DFT results

At the r²SCAN level, TiAl3N4 (space group Pm-3m) shows an electronic density of states near the Fermi level (within about 0.4 eV) of 0.168 states/eV per atom, a shear modulus (VRH average) of 215.0 GPa, a VRH Young's modulus of 512.2 GPa, a maximum phonon frequency at Γ (simulation cell) of 697.8 cm-1, an E_mix (ref. AlN and TiN, both Fm-3m) of 171.1 meV atom⁻¹ and a Poisson's ratio from the Hill-averaged bulk and shear moduli of 0.191.
According to SCAN+rVV10, NbS2 (niobium disulfide) (space group P63/mmc, No. 194) (on the lattice of NbSe2) has an electronic density of states near the Fermi level (within about 0.4 eV) of 0.636 states/eV per atom.